Formula & System & Theory & Remark & ΔE_ads, reactive, from the gas phase (exothermic < 0) [eV] \\
\hline
adsorption structure of SiF4 on bare, non-hydroxylated β-Ga2O3(010) & coverage 0.73 per nm², reacted: split into SiF3 (on Ga and O) and F (on Ga), 1 Si-F bond opened & HSE06-D3//r²SCAN+rVV10 & not checked against measurements; the surface is metastable, as it has a lower form; other products may be lower & -2.60 \\
SiH2Cl2 adsorbed on fluorinated anatase TiO2(001), with 4.7 terminal F per nm² & coverage 0.78 per nm², reacted: split into SiH2Cl (on O and Ti) and Cl (on Ti), 1 Si-Cl bond opened & RPBE-D3//r²SCAN+rVV10 & not checked against measurements; the real surface's reconstruction is left out; other products may be lower & -0.40 \\
SiHCl3 adsorbed on bare AlN(10-10) & coverage 1.08 per nm², reacted: split into SiHCl2 (on Al and N) and Cl (on Al), 1 Si-Cl bond opened & r²SCAN+rVV10 & not checked against measurements; other products may be lower & -3.78 \\
NF3 on Ge(100)(2×1) with a single OH and a single H on each dimer, the OH groups aligned on one side of the row & coverage 0.78 per nm², reacted: split into NF2 (on Ge) and F (on Ge), 1 F-N bond opened & r²SCAN+rVV10 & not checked against measurements; other products may be lower & -2.43 \\
HBr adsorbed on GaN(0001), with three F for every four top Ga atoms & coverage 0.95 per nm², reacted: split into Br (on Ga) and H (on F), 1 Br-H bond opened & HSE06-D3//r²SCAN+rVV10 & not checked against measurements; the slab has an unscreened polarization field & -1.94 \\
GaMe3 adsorbed on InP(100)-(2×2), ending in P dimers with one H each & coverage 0.72 per nm², reacted: split into GaC2H6 (on P) and CH3 (on P), 1 Ga-C bond opened & ωB97M-V//r²SCAN+rVV10 & not checked against measurements; other products may be lower & -2.06 \\
AlEt3 adsorbed on bare β-Si3N4(0001) & coverage 0.67 per nm², reacted: split into Al (on N) and 3 × C2H5 (on Si), 3 Al-C bonds opened & ωB97M-V//r²SCAN+rVV10 & not checked against measurements; counts from the monomer, though the vapour can be largely dimers; the surface is metastable, as it has a lower form; other products may be lower & -8.62 \\
HI/m-HfO2(-111) (clean surface) & coverage 0.76 per nm², reacted: split into I (on Hf) and H (on O), 1 I-H bond opened & rev-vdW-DF2//r²SCAN+rVV10 & not checked against measurements; other products may be lower & -1.93 \\
BCl3 adsorbed on bare rutile GeO2(110) & coverage 0.93 per nm², reacted: split into BCl2 (on O) and Cl (on Ge), 1 B-Cl bond opened & r²SCAN+rVV10 & not checked against measurements; depends on the slab's thickness; other products may be lower & -2.04 \\
hydroxylated bixbyite In2O3(111) (3.4 bridging OH per nm²) with adsorbed F2 & coverage 0.56 per nm², reacted: split into 2 × F (on In), 1 F-F bond opened & ωB97M-V//r²SCAN+rVV10 & not checked against measurements; other products may be lower & -3.70 \\
Si2H6 adsorbed on bare bixbyite Y2O3(111) & coverage 0.52 per nm², reacted: split into SiH3 (on Y) and SiH3 (on O), 1 Si-Si bond opened & RPBE-D3//r²SCAN+rVV10 & not checked against measurements; other products may be lower & -1.76 \\
SiMe3Cl adsorbed on bare amorphous Al2O3 & coverage 0.90 per nm², reacted: split into SiC3H9 (on O) and Cl (on Al), 1 Si-Cl bond opened & rev-vdW-DF2//r²SCAN+rVV10 & not checked against measurements; one small patch, and a learned potential made the glass; other products may be lower & -2.18 \\
O3 adsorbed on low-cristobalite SiO2(101) with a surface Si–H density of 4.9 nm⁻² & coverage 0.61 per nm², reacted: split into OH (with H from the surface, on Si) and O2H (with H from the surface, on Si), 1 O-O bond opened & HSE06-D3//r²SCAN+rVV10 & not checked against measurements; other products may be lower & -7.97 \\
atomic N adsorbed on hydroxylated monoclinic ZrO2(-111), with 2.3 terminal OH, 2.3 bridging OH and 2.3 H2O per nm² & coverage 0.75 per nm², reacted: NOH2 (with H2O from the surface, on Zr) & ωB97M-V//r²SCAN+rVV10 & not checked against measurements; other products may be lower & -1.83 \\
SiF4 adsorbate on the Ti-terminated face of bare TiN(111) & coverage 1.08 per nm², reacted: split into SiF3 (on Ti) and F (on Ti), 1 Si-F bond opened & vdW-DF2 & the same calculation in r2SCAN+rVV10 missed its lab check; other products may be lower & -2.96 \\
NF3 + bare rutile SnO2(110) system & coverage 0.78 per nm², reacted: split into NO (with O from the surface, unbound) and 3 × F (on Sn), 3 F-N bonds opened & ωB97M-V//r²SCAN+rVV10 & not checked against measurements; depends on the slab's thickness; other products may be lower & -6.48 \\